{"formula": "HfZrO4", "sg": "Pc", "case": "La on Hf's site, polar orthorhombic phase, Hf and Zr in alternate (001) planes, charge +1, spin 1, about C1 symmetry, nucleus: La with 8 O at 2.29 to 3.04 Å, part of the defect, 4.7 Å from the atom with the most spin", "xc": "HSE", "remark": "a lower, rearranged state exists; the defect's images may have set the spin's place; the isotropic part lacks core polarization", "smallest-magnitude principal value of the ¹³⁹La hyperfine tensor [MHz]": 36.6, "intermediate-magnitude principal value of the HFC tensor A(¹³⁹La) [MHz]": 60.8, "largest-magnitude principal value of the ¹³⁹La hyperfine tensor [MHz]": 114}